First-principles data

- ordered Cd0.5Zn0.5S in No. 115: PBEsol+U electron effective mass 0.15 m0
- Li2CoCl4 in No. 65: PET-OMat-S (machine-learned potential) (remark: without LO-TO splitting) highest optical phonon frequency at Γ 330 cm⁻¹
- ordered Ge0.2Si0.8C in No. 160: WC density of states N(E) averaged over approximately E_F ± 0.2 eV 0.172 states/eV per atom
- PbSi3C2Ge2 in No. 156, P = 6 GPa: rev-vdW-DF2 volume per atom 15.6 A^3/atom
- TaMoCo4 in No. 216: MACE-MPA-0 (machine-learned potential) (remark: without LO-TO splitting) highest optical phonon frequency at Γ 317 cm⁻¹
- LiCdF3 in Pm-3m: r2SCAN volume per atom 9.8 A^3/atom
- W2Mo2S7Se in P3m1, -1.5% biaxial strain in the (0001) plane: PBE+D3(BJ) calculated minimum direct band gap 1.755 eV
- Ta2NbGe3Si3 in No. 5, +0.5% uniaxial strain parallel to [100]: PBEsol a-axis lattice constant 4.874 angstrom, lattice parameter b 8.405 angstrom, lattice constant c 6.645 angstrom, mass density 9.234 g/cm3, ⟨d_NN⟩ 2.598 angstrom, shortest Ge–X distance (X in the first shell) 2.604 angstrom
- HfZrTiN3 in No. 156, (0001) plane strained biaxially by +0.8%: r2SCAN a-axis lattice constant 3.184 angstrom, lattice constant c 15.30 angstrom, mass density 8.893 g/cm3, ⟨d_NN⟩ 2.223 angstrom, shortest N–X distance (X in the first shell) 2.167 angstrom, largest N–ligand distance in the first coordination shell 2.311 angstrom
- O3-NaRhO2 in No. 166, (0001) plane strained biaxially by +0.75%: PBEsol frequency of the lowest Γ-point optical mode (negative values denote imaginary frequencies) 172.5 cm⁻¹, one-third of the trace of the high-frequency dielectric tensor 6.877, static refractive index n(0) averaged over directions 2.622
- ilmenite-type LiNbO3 in No. 148, (0001) biaxial strain, ε_∥ = +2.4%, ε_⊥ = 0: HSE06@PBE calculated minimum direct band gap 5.861 eV [experimental value: unstrained LiNbO3 (R3c): smallest direct gap 4.0 eV (single crystal, 298 K, direct transition)]
- Ti3Al4 in No. 12: PBEsol ΔE_f -0.27 eV/atom